- substitutional Cu on the Te site in freestanding 2H-MoTe2 monolayer: rev-vdW-DF2 (remark: not checked against measurements) formation energy when neutral (from fcc Cu and solid Te) 2.70 eV
- Al (fcc) sigma-9 (221)[1-10] symmetric tilt boundary containing Ga, Al-site substitution at the loosest site, GB area per solute 0.96 nm²: r2SCAN meta-GGA (remark: this method missed its lab check) E_seg relative to a substitutional site in bulk Al (negative if bound) -0.21 eV
- aqueous equilibrium [Au(H2O)2]⁺ + SO4²⁻ ⇌ [Au(SO4)(H2O)]⁻ + H2O, ligand, in any protonation state: sulfate: PBE0-D3(BJ)/SMD//B3LYP-D4 with 12 explicit outer waters (remark: the same calculation in ωB97M-V/SMD missed its lab check; the method's mean absolute error on like measurements is 2.2 log units) log K for binding at 25 °C 3.2
- dangling bond of Ge3≡Ge• type near the Ge(001)/GeO2 interface (model 2), 2.3 Å into the Ge from interface 1, total charge 0, reaction: Ge• + H2 → Ge-H + H: HSE06 hybrid DFT (remark: one path at one site in one model; the released atom ends up bonded, not free; not checked against measurements) initial-state energy on the reaction path, measured from the bare neutral dangling bond and isolated H2 0.14 eV, apparent reaction barrier measured from the isolated neutral dangling bond and gaseous H2 1.25 eV, asymptotic reaction energy (separated reactants to separated products) 1.40 eV
- a-InGaO (In:Ga = 1:2), In atom (neighbours O at 2.04, 2.09, 2.17, 2.17 and 2.25 Å; nearest metal Ga at 3.14 Å; 4.07 Å from the defect) at interstitial H (charge 0; as H on metal; nearest metals Ga at 2.0 Å, Ga at 2.7 Å, Ga at 2.8 Å, Ga at 3.0 Å and Ga at 3.1 Å): LAK on r2SCAN geometries (remark: a learned potential made the glass; this form is never the stable one in HSE06) spin-up minus spin-down s-electron count in the atomic PAW sphere 0.002 electrons, n_p↑ − n_p↓ within the atomic PAW sphere 0.001 electrons, d spin density integrated over the atom's PAW sphere 0.001 electrons
- splitting of the silicon model compound SiH2(SiH3)-SiH3 at the Si-Si bond by H3PO4 in water, direct mechanism with no adduct intermediate, 3 additional explicit waters, etchant concentration 1 mol/L: ωB97M-V/SMD//B3LYP-D4 (remark: this method missed its lab check; the change with temperature is unreliable) Gibbs energy of activation at 80 °C taken as the largest increase from the reactants or any preceding minimum 144.1 kJ/mol, common logarithm of the transition-state theory (TST) rate per bond per second in 1 molar etchant at 80 °C -8.4, Gibbs energy of activation at 160 °C taken as the largest increase from the reactants or any preceding minimum 159.5 kJ/mol, common logarithm of the transition-state theory (TST) rate per bond per second in 1 molar etchant at 160 °C -6.3
- bare NiAl(110), Br atom (bonded to Al and 2 Ni of the surface) of reacted HBr (split into Br (on Al and Ni) and H (on Ni)), coverage 1.08 per nm²: r2SCAN on r2SCAN+rVV10 geometries (remark: other products may be lower) Bader effective charge of bromine in the ground state -0.61 e, Bader charge on core-ionised Br, counting the hole's positive charge -0.09 e, Bader electron gain ΔN of the adsorbate in response to core ionization (overestimates the transferred charge) 0.49
- Ca5Pb3 (No. 193), structure optimized with r2SCAN: r2SCAN + spin-orbit coupling + Boltzmann transport with a constant mean free path (remark: the same calculation in r2SCAN missed its lab check; so anisotropic that a polycrystal's value can lie far from the mean) apparent carrier concentration from the magnitude of the mean Hall coefficient at 295 K 0.633 ×10²² cm⁻³, Hall mobility per nm of mean free path at 295 K 1.98 cm²/Vs